Ni3Cu2Ga (C2/m) was studied in GGA-PBEsol, where its density of states within about 0.4 eV of the Fermi energy equals 0.516 states/eV per atom.
Within GGA-PBEsol, WMo9 (P4/mmm) is found to have a density of states within about 0.4 eV of the Fermi energy of 0.631 states/eV per atom.
Hf3ZrNi4Ge4 (Pm) was studied in GGA-PBEsol, where its density of states within about 0.4 eV of the Fermi energy equals 0.417 states/eV per atom and its mixing enthalpy with respect to Pnma HfNiGe and Pnma ZrNiGe equals 0.184 meV per atom.
Ti2CrIr (Fm-3m) was studied in DFT-LDA, where its density of states within about 0.4 eV of the Fermi energy equals 0.954 states/eV per atom, its degree of spin polarisation around EF equals -30.19 % and its max. atomic spin moment ms equals 0.730 μB.
Within HSE, Sn-site Li in RhSn2 (I4/mcm) (substitution level 1/16) is found to have a density of states within about 0.4 eV of the Fermi energy of 0.329 states/eV per atom.
A neutral Y vacancy (site 1 of 2) in SrY4Se5 (R-3m) (30 atoms per supercell) was studied in r²SCAN+SOC, where its density of states within about 0.4 eV of the Fermi energy equals 0.341 states/eV per atom.
Within AM05, Ge-site Au in A15 triniobium germanide (Pm-3n) (substitution level 1/8) is found to have a density of states within about 0.4 eV of the Fermi energy of 1.067 states/eV per atom.
L12 TiRh3 was studied in BEEF-vdW, where its density of states within about 0.4 eV of the Fermi energy equals 0.950 states/eV per atom.
Within r²SCAN, a sheet of HfTaS2Te2 is found to have a density of states within about 0.4 eV of the Fermi energy of 0.421 states/eV per atom.
Cu-site Zn in ZrCuSi (Pnma) (substitution level 1/8) was studied in TASK, where its density of states within about 0.4 eV of the Fermi energy equals 0.363 states/eV per atom.
Mo-site Na (site 1 of 2) in molybdenum mononitride (P63/mmc) (doped with 25% sodium) was studied in HSE, where its density of states within about 0.4 eV of the Fermi energy equals 0.115 states/eV per atom.
Within DFT-LDA, Al substituting for Si in HfWSi (Pnma) (1 in 8) is found to have a density of states within about 0.4 eV of the Fermi energy of 0.368 states/eV per atom.
Within TPSS, Cu3Al (P63/mmc) is found to have a density of states within about 0.4 eV of the Fermi energy of 0.304 states/eV per atom.
Nb6MoSn (Pm-3) was studied in r²SCAN+D3(BJ), where its density of states within about 0.4 eV of the Fermi energy equals 0.684 states/eV per atom.
Ti3TaIn2C2 (P3m1) was studied in r²SCAN+SOC, where its density of states within about 0.4 eV of the Fermi energy equals 0.347 states/eV per atom.
Within DFT-LDA, a neutral W vacancy (next to 1 Ga and 9 Si) in W2GaSi3 (P4mm) (24 atoms per supercell) is found to have a density of states within about 0.4 eV of the Fermi energy of 0.336 states/eV per atom.